Compound & Case & Method & Remark & Result \\
\hline
clean Cu(111) & Sb atom (bonded to 3 Cu of the surface) of reacted SbBr3 (split into Sb (on Cu) and 3 × Br (on Cu)), adsorbate coverage of 1.14 per nm² & PBEsol ΔSCF on r²SCAN+rVV10 geometries & not checked against measurements; other products may be lower & core-level Sb 3d5/2 binding-energy shift (relative to Sb bonded to 3 Br in gaseous SbBr3, after adding the adsorbate-free surface's work function) -5.06 eV \\
(101) surface of α-cristobalite SiO$_{2}$ with a single-silanol density of 4.9 nm⁻² & Sb atom (in C2H7NOSb; bonded to O and N, and to O of the surface) of the adsorbed product of the step O-Sb(NMe2)2* + H2O → O-Sb(NMe2)(OH)* + HNMe2 (earlier: Sb(NMe2)3 binds at O-H and loses NMe2 as HNMe2), adsorbate coverage of 0.61 per nm² & r²SCAN ΔSCF on r²SCAN+rVV10 geometries & not checked against measurements; the product may have lower forms; less sure, as electrons probably drifted into a level that the hole pulls down & core-level Sb 3d5/2 binding-energy shift (relative to Sb bonded to 3 N in gaseous Sb(NMe2)3) 1.87 eV; final-state (screening) part of the Sb 3d5/2 shift (relative to Sb bonded to 3 N in gaseous Sb(NMe2)3) -0.22 eV \\